Relaxed structures from a DFT study of In on B's site at the P core of the 30° Shockley partial in BP (F-43m)

They can include metastable forms and reference structures, such as a clean host or a free molecule. Learned potentials proposed many of the starting structures, and made any amorphous part.

The defect in the dipole's cell (B287InP288), relaxed in r2SCAN:
576
Lattice="17.1489 -15.7539 0.7958 16.2748 15.7539 -0.6512 0 0 12.8304" pbc="T T T"
P 10.003 7.541 -0.247
B 22.93 8.119 -0.188
B 11.874 8.189 -0.155
P 13.773 4.917 -0.102
P 19.316 4.886 -0.082
B 21.144 5.531 -0.123
B 15.624 5.565 -0.081
P 15.603 7.527 -0.093
P 21.113 7.465 -0.132
B 17.454 8.176 -0.089
P 17.451 10.14 -0.067
P 11.889 10.165 -0.136
B 13.762 10.806 -0.076
B 19.296 10.793 -0.083
P 17.538 2.28 -0.014
B 19.368 2.934 -0.038
B 13.826 2.958 -0.049
P 13.811 12.772 -0.013
P 19.333 12.757 -0.033
B 15.684 13.43 0.012
P 10.366 -0.31 0.14
P 15.792 -0.335 0.084
B 17.619 0.319 0.066
B 12.15 0.353 0.072
B 10.424 -2.26 0.235
B 21.471 -2.281 0.213
In 8.578 -5.133 0.348
P 23.42 -5.546 0.361
B 25.289 -4.864 0.449
P 25.293 -2.861 0.407
P 8.61 -2.832 0.375
P 6.359 -5.738 0.505
B 4.897 -2.336 0.575
B 27.209 -2.256 0.729
P 4.951 -0.336 0.706
B 3.168 0.339 0.788
P 32.964 -0.337 0.926
B 31.149 0.333 0.969
P 3.358 2.317 0.958
B 5.254 2.972 1.033
P 27.367 -0.287 1.089
P 5.3 4.936 1.101
B 27.604 3.014 1.227
P 27.626 4.952 1.258
B 7.185 5.559 1.256
B 9.068 8.214 1.323
P 9.144 2.257 1.43
P 25.77 2.39 1.411
P 10.961 4.909 1.424
B 23.933 5.6 1.377
P 23.917 7.54 1.389
B 11.004 2.94 1.488
B 22.141 2.96 1.507
P 16.554 4.904 1.533
P 22.1 4.916 1.468
B 12.824 5.565 1.483
B 18.397 5.554 1.523
P 12.81 7.534 1.466
P 18.372 7.514 1.514
B 14.672 8.182 1.506
B 20.214 8.165 1.489
P 14.679 10.149 1.53
P 20.162 10.129 1.538
B 16.537 10.8 1.549
P 7.644 -0.478 1.621
B 20.406 0.33 1.643
P 14.764 2.29 1.581
P 20.315 2.292 1.566
B 16.605 2.942 1.579
P 16.584 12.766 1.605
B 18.44 13.427 1.598
B 16.824 -12.772 1.746
P 13.032 -0.335 1.711
P 18.576 -0.331 1.673
P 24.076 -0.277 1.668
B 9.383 0.311 1.714
B 14.86 0.326 1.681
P 14.969 -13.437 1.753
P 16.87 -10.808 1.804
B 18.729 -10.152 1.823
P 18.748 -8.185 1.846
B 15.043 -7.532 1.842
P 15.035 -5.572 1.833
B 16.876 -4.914 1.82
P 16.828 -2.951 1.775
B 13.123 -2.303 1.789
B 18.669 -2.294 1.773
B 13.191 -10.146 1.852
P 13.199 -8.191 1.87
B 20.61 -7.532 1.888
P 20.605 -5.562 1.871
B 11.394 -4.936 1.924
B 22.464 -4.9 1.93
P 11.299 -2.97 1.851
P 22.432 -2.928 1.864
B 24.284 -2.233 1.923
P 24.352 -8.206 2.029
B 9.525 -7.633 2.014
B 7.632 -2.363 1.99
B 25.764 0.531 1.987
P 26.231 -5.549 2.097
P 5.801 -3.027 2.129
B 5.701 -4.978 2.154
P 9.664 -5.731 2.281
B 28.113 -4.922 2.253
P 28.152 -2.951 2.32
B 6.005 0.338 2.289
B 30.054 -2.316 2.395
P 2.262 -0.339 2.376
B 0.446 0.332 2.419
P 30.245 -0.338 2.558
B 28.466 0.331 2.635
P 6.2 2.287 2.632
P 28.516 2.323 2.777
B 8.126 2.879 2.941
P 8.13 4.878 2.905
B 26.715 5.573 2.901
B 24.84 3.106 2.98
P 24.843 5.004 2.977
B 10.003 5.553 2.993
P 10.002 7.542 2.962
B 22.995 8.176 3.019
P 11.96 2.28 3.14
P 23.056 2.328 3.115
P 13.764 4.907 3.107
P 19.336 4.905 3.126
B 15.618 5.558 3.128
B 21.175 5.565 3.084
P 15.599 7.523 3.116
P 21.15 7.52 3.077
B 11.873 8.191 3.055
B 17.449 8.175 3.122
P 11.886 10.167 3.075
B 13.759 10.806 3.136
B 19.275 10.793 3.144
B 23.091 0.351 3.219
P 17.55 2.288 3.193
B 13.811 2.942 3.161
B 19.384 2.945 3.169
P 17.439 10.14 3.152
P 13.806 12.773 3.2
P 19.346 12.759 3.174
B 15.677 13.43 3.225
P 17.725 -13.437 3.339
P 15.812 -0.33 3.289
P 21.304 -0.318 3.282
B 12.069 0.317 3.302
B 17.642 0.326 3.27
B 14.076 -12.767 3.384
B 19.597 -12.772 3.365
P 14.107 -10.806 3.436
P 19.65 -10.807 3.428
B 15.955 -10.15 3.419
P 15.968 -8.187 3.441
B 17.819 -7.532 3.446
P 17.811 -5.567 3.435
P 14.064 -2.958 3.396
P 19.616 -2.948 3.402
B 15.893 -2.294 3.369
B 21.46 -2.28 3.423
P 10.233 -0.366 3.372
B 21.523 -10.158 3.49
P 21.546 -8.185 3.509
B 12.28 -7.545 3.489
P 12.318 -5.581 3.499
B 14.137 -4.92 3.454
B 19.661 -4.912 3.455
B 10.356 -2.324 3.454
P 10.449 -8.263 3.573
B 23.416 -7.535 3.6
P 23.422 -5.548 3.567
P 8.541 -2.989 3.592
P 25.305 -2.874 3.608
P 6.706 -5.628 3.688
B 8.55 -4.957 3.668
B 25.294 -4.87 3.654
B 4.931 -2.344 3.781
B 27.233 -2.269 3.918
P 5.07 -0.362 3.89
B 25.8 0.525 3.875
B 3.241 0.327 3.97
P 27.478 -0.304 4.187
P 32.941 -0.338 4.156
B 31.123 0.331 4.203
P 3.372 2.308 4.159
B 5.264 2.957 4.233
P 5.306 4.927 4.307
B 27.622 3.008 4.413
P 25.796 2.381 4.478
P 27.637 4.939 4.466
B 7.187 5.555 4.462
B 9.066 8.215 4.532
P 9.115 2.235 4.645
P 10.953 4.897 4.633
B 23.934 5.603 4.609
P 23.923 7.543 4.608
B 10.987 2.922 4.698
B 22.138 2.965 4.724
P 16.557 4.905 4.739
P 22.103 4.923 4.684
B 12.818 5.557 4.69
B 18.402 5.558 4.729
P 12.807 7.529 4.673
P 18.378 7.517 4.719
B 14.669 8.178 4.715
B 20.223 8.17 4.692
P 14.676 10.145 4.74
P 20.213 10.124 4.713
P 24.182 -0.272 4.764
P 14.765 2.288 4.785
P 20.314 2.295 4.782
B 16.607 2.943 4.784
B 16.531 10.798 4.76
P 16.587 12.764 4.81
B 18.446 13.426 4.801
P 13.045 -0.34 4.898
P 18.568 -0.329 4.897
B 14.868 0.324 4.874
B 20.391 0.331 4.873
P 14.964 -13.439 4.967
B 16.821 -12.772 4.959
P 16.87 -10.809 5.014
B 18.729 -10.151 5.032
P 15.052 -5.572 5.049
B 16.887 -4.914 5.036
P 11.298 -2.98 5.046
P 16.83 -2.951 4.986
B 13.122 -2.305 4.988
B 18.669 -2.292 4.984
B 9.273 0.283 4.983
B 13.196 -10.147 5.059
P 13.204 -8.192 5.079
P 18.75 -8.184 5.055
B 15.048 -7.533 5.052
B 20.612 -7.529 5.097
P 20.611 -5.558 5.078
B 11.334 -4.94 5.088
B 22.472 -4.895 5.135
P 22.444 -2.92 5.067
B 24.307 -2.227 5.113
P 24.352 -8.207 5.237
B 9.501 -7.576 5.167
P 9.492 -5.625 5.2
P 26.227 -5.547 5.307
B 5.783 -4.987 5.314
B 7.622 -2.428 5.265
P 5.794 -3.043 5.354
B 28.105 -4.917 5.465
P 28.142 -2.942 5.537
B 30.038 -2.312 5.609
P 2.29 -0.341 5.562
B 0.474 0.332 5.61
B 5.909 0.318 5.554
P 7.61 -0.534 5.665
P 30.159 -0.331 5.794
B 28.317 0.347 5.873
P 6.186 2.277 5.85
P 28.476 2.316 5.988
P 8.125 4.877 6.114
B 26.711 5.591 6.086
B 8.118 2.88 6.152
B 24.903 2.955 6.177
P 24.875 4.927 6.175
B 10 5.55 6.2
P 10.001 7.539 6.169
B 22.992 8.186 6.221
P 11.968 2.278 6.343
P 23.083 2.311 6.315
P 13.767 4.908 6.313
P 19.333 4.908 6.333
B 15.621 5.56 6.334
B 21.171 5.569 6.291
P 15.601 7.523 6.322
P 21.151 7.523 6.282
B 11.872 8.187 6.26
B 17.454 8.175 6.327
P 17.455 10.138 6.349
P 11.884 10.163 6.28
B 13.754 10.805 6.34
B 19.307 10.79 6.332
B 23.227 0.356 6.4
P 17.544 2.288 6.401
B 13.816 2.944 6.366
B 19.378 2.948 6.377
P 13.81 12.771 6.403
P 19.337 12.753 6.382
B 15.683 13.43 6.427
P 17.735 -13.438 6.543
P 15.794 -0.332 6.499
P 21.378 -0.319 6.469
B 12.127 0.315 6.487
B 17.623 0.325 6.481
B 14.056 -12.777 6.594
B 19.605 -12.776 6.568
P 14.103 -10.813 6.644
P 19.654 -10.81 6.633
B 15.954 -10.155 6.627
P 15.972 -8.191 6.648
P 17.825 -5.566 6.641
B 14.103 -4.92 6.641
P 14.053 -2.958 6.599
P 19.624 -2.944 6.607
B 15.886 -2.296 6.575
B 21.473 -2.28 6.628
P 10.334 -0.366 6.558
B 21.526 -10.163 6.696
P 21.547 -8.187 6.716
B 12.271 -7.543 6.691
B 17.823 -7.532 6.654
P 12.263 -5.585 6.682
B 19.671 -4.909 6.663
B 10.369 -2.343 6.653
P 10.429 -8.212 6.751
B 23.416 -7.535 6.807
P 23.42 -5.547 6.776
B 8.579 -5.031 6.788
P 8.582 -3.118 6.787
P 25.293 -2.862 6.823
P 6.715 -5.631 6.887
B 25.289 -4.864 6.865
B 4.902 -2.347 6.991
B 27.209 -2.257 7.144
P 4.954 -0.351 7.122
B 3.172 0.334 7.204
P 32.962 -0.337 7.341
B 31.148 0.332 7.384
P 3.362 2.312 7.374
B 5.262 2.955 7.448
P 27.367 -0.29 7.505
P 5.304 4.926 7.517
B 27.608 3.001 7.635
P 27.633 4.935 7.658
B 7.186 5.555 7.671
B 9.067 8.213 7.738
P 9.142 2.244 7.844
P 25.771 2.386 7.825
P 10.959 4.902 7.838
B 23.936 5.602 7.788
P 23.925 7.542 7.794
B 11 2.931 7.903
B 22.142 2.964 7.92
P 16.557 4.905 7.947
P 22.105 4.922 7.882
B 12.821 5.561 7.897
B 18.402 5.559 7.937
P 12.808 7.531 7.88
P 18.38 7.518 7.926
B 14.669 8.18 7.92
B 20.225 8.171 7.897
P 14.674 10.148 7.941
P 20.218 10.126 7.914
P 7.672 -0.539 8.012
P 14.763 2.288 7.995
P 20.318 2.295 7.98
B 16.605 2.943 7.993
B 16.529 10.799 7.956
P 16.583 12.766 8.018
B 18.441 13.427 8.01
P 13.028 -0.341 8.124
P 18.578 -0.329 8.087
P 24.076 -0.278 8.083
B 9.383 0.294 8.127
B 14.858 0.325 8.094
B 20.407 0.332 8.057
P 14.97 -13.438 8.169
B 16.825 -12.773 8.162
P 16.871 -10.809 8.22
B 18.73 -10.153 8.238
P 15.053 -5.572 8.233
B 16.887 -4.913 8.229
P 16.832 -2.95 8.188
B 13.12 -2.304 8.199
B 18.672 -2.292 8.187
B 13.194 -10.151 8.263
P 13.204 -8.195 8.278
P 18.75 -8.186 8.262
B 15.048 -7.533 8.252
B 20.611 -7.532 8.304
P 9.493 -5.624 8.344
P 20.608 -5.562 8.287
B 11.333 -4.939 8.291
B 22.466 -4.9 8.346
P 11.296 -2.978 8.257
P 22.433 -2.928 8.28
B 24.284 -2.234 8.338
P 24.352 -8.208 8.445
B 9.503 -7.576 8.375
B 7.649 -2.437 8.376
B 25.764 0.529 8.402
P 26.23 -5.55 8.513
B 5.791 -4.983 8.516
P 5.809 -3.037 8.546
B 28.111 -4.923 8.669
P 28.151 -2.951 8.736
B 6.024 0.299 8.695
B 30.052 -2.316 8.81
P 2.26 -0.34 8.788
B 0.445 0.332 8.833
P 30.244 -0.338 8.974
P 6.212 2.264 9.044
B 28.466 0.331 9.051
P 28.516 2.323 9.191
P 8.131 4.875 9.318
B 26.717 5.57 9.272
B 8.131 2.875 9.355
B 24.84 3.106 9.392
P 24.844 5.004 9.383
B 10.004 5.552 9.407
P 10.002 7.541 9.376
B 22.997 8.176 9.424
P 23.057 2.328 9.528
P 13.765 4.907 9.52
P 19.337 4.906 9.539
B 15.618 5.559 9.54
B 21.176 5.566 9.497
P 15.599 7.523 9.527
P 21.152 7.521 9.488
B 11.873 8.19 9.469
B 17.45 8.175 9.53
P 17.439 10.14 9.543
P 11.886 10.167 9.49
B 13.758 10.807 9.55
B 19.276 10.793 9.516
B 23.091 0.351 9.634
P 11.96 2.28 9.554
P 17.55 2.289 9.607
B 13.812 2.943 9.575
B 19.384 2.945 9.582
P 13.805 12.774 9.615
P 19.347 12.758 9.584
B 15.677 13.43 9.639
P 15.812 -0.33 9.702
P 21.304 -0.318 9.697
B 12.07 0.319 9.716
B 17.642 0.326 9.683
P 17.726 -13.438 9.754
B 14.075 -12.767 9.799
B 19.598 -12.773 9.779
P 14.107 -10.806 9.85
P 19.651 -10.808 9.843
B 15.954 -10.15 9.834
P 17.81 -5.567 9.848
B 14.138 -4.919 9.826
P 14.064 -2.957 9.801
P 19.615 -2.948 9.817
B 15.893 -2.293 9.78
B 21.46 -2.28 9.838
P 10.234 -0.365 9.787
B 21.523 -10.16 9.902
P 10.453 -8.267 9.927
P 15.968 -8.187 9.855
P 21.546 -8.186 9.923
B 12.283 -7.547 9.891
B 17.819 -7.531 9.861
P 12.324 -5.583 9.855
B 8.561 -4.963 9.921
B 19.66 -4.912 9.87
B 10.358 -2.322 9.861
B 23.416 -7.535 10.015
P 23.422 -5.548 9.984
P 8.546 -2.993 9.998
P 25.305 -2.874 10.024
P 6.715 -5.629 10.095
B 25.294 -4.87 10.07
B 4.933 -2.347 10.198
B 27.233 -2.268 10.334
P 5.068 -0.363 10.302
B 25.8 0.527 10.29
B 3.239 0.327 10.379
P 27.478 -0.302 10.604
P 32.94 -0.337 10.571
B 31.122 0.332 10.619
P 3.372 2.308 10.571
B 5.265 2.955 10.641
P 5.307 4.927 10.716
B 27.618 3.019 10.822
P 25.794 2.385 10.892
P 27.631 4.955 10.867
B 7.188 5.555 10.875
B 9.067 8.215 10.947
P 10.957 4.903 11.047
B 23.933 5.603 11.021
P 23.921 7.544 11.014
P 9.121 2.248 11.059
B 10.993 2.932 11.112
B 22.137 2.962 11.137
P 22.098 4.918 11.097
B 12.821 5.562 11.105
B 18.398 5.554 11.142
P 12.809 7.531 11.087
P 18.373 7.514 11.13
B 14.672 8.18 11.128
B 20.215 8.164 11.101
P 20.166 10.128 11.092
P 24.181 -0.271 11.179
P 14.767 2.291 11.199
P 20.311 2.292 11.197
B 16.607 2.943 11.198
P 16.555 4.904 11.152
P 14.681 10.147 11.15
B 16.539 10.799 11.166
P 16.588 12.765 11.222
B 18.446 13.426 11.213
P 9.687 -5.739 11.259
P 13.049 -0.332 11.313
P 18.566 -0.331 11.312
B 14.871 0.327 11.287
B 20.389 0.329 11.288
P 14.962 -13.437 11.383
B 16.82 -12.771 11.374
P 16.868 -10.807 11.429
B 18.728 -10.151 11.447
B 11.417 -4.937 11.443
B 16.875 -4.914 11.445
P 16.826 -2.951 11.399
B 13.127 -2.3 11.399
B 18.666 -2.294 11.398
B 9.28 0.303 11.396
B 13.194 -10.144 11.471
P 13.201 -8.19 11.489
P 18.748 -8.184 11.47
B 9.536 -7.641 11.522
B 15.044 -7.531 11.463
B 20.61 -7.529 11.511
P 15.034 -5.571 11.451
P 20.608 -5.558 11.493
P 11.305 -2.97 11.45
P 22.443 -2.919 11.483
B 24.307 -2.226 11.529
B 22.47 -4.895 11.551
P 24.353 -8.207 11.651
P 26.228 -5.547 11.722
B 5.709 -4.985 11.695
B 7.606 -2.355 11.651
P 5.794 -3.036 11.777
B 28.107 -4.917 11.88
P 28.142 -2.941 11.952
B 30.038 -2.31 12.025
P 2.291 -0.341 11.974
B 0.474 0.332 12.023
B 5.888 0.355 11.965
P 7.586 -0.475 12.058
P 30.158 -0.327 12.209
B 28.315 0.355 12.289
P 6.176 2.298 12.267
P 28.471 2.33 12.404
P 8.126 4.882 12.529
B 26.709 5.597 12.503
B 8.117 2.888 12.567
B 24.903 2.958 12.593
P 24.874 4.931 12.591
B 10.002 5.554 12.615
P 23.082 2.311 12.731
B 23.226 0.357 12.815
P 11.984 2.302 12.758
P 21.377 -0.319 12.885
P 17.734 -13.437 12.957
B 14.054 -12.772 13.01
B 19.604 -12.774 12.981
P 19.653 -10.808 13.047
B 15.95 -10.152 13.042
P 14.05 -2.958 13.015
P 19.621 -2.944 13.023
B 15.883 -2.298 12.991
P 14.098 -10.809 13.059
B 21.525 -10.161 13.107
P 15.966 -8.188 13.064
P 21.546 -8.186 13.129
B 12.274 -7.544 13.107
B 17.818 -7.531 13.069
P 12.261 -5.589 13.096
P 17.811 -5.566 13.056
B 14.097 -4.921 13.058
B 19.663 -4.91 13.077
P 10.434 -8.208 13.166
B 23.416 -7.535 13.222
